Calculated properties

Ge$_2$O$_3$, Se substituting for O in a sheet, substituted fraction x = 1/18 | LDA (remark: doubtful) | EA: 2.9 eV
MoNi$_7$ (space group P-6m2, No. 187), neutral Mo-on-Ni antisite defect (site 3 of 3), 24-site supercell | PBEsol | electronic DOS in a window of about ±0.4 eV centered on the Fermi energy: 1.306 states/eV per atom
Mg$_2$YAu (space group Cmcm, No. 63) | optB86b-vdW (remark: doubtful: it includes the strain energy of another functional's geometry) | formation energy from the elements: -0.5 eV per atom
Hf$_4$Fe (100) surface (space group I4/m, No. 87), film thickness 3.8 Å | LDA | electronic DOS in a window of about ±0.2 eV centered on the Fermi energy: 1.123 states/eV per atom | spin polarization near E$_F$: -22.74 % | maximum local spin moment: 2.155 μB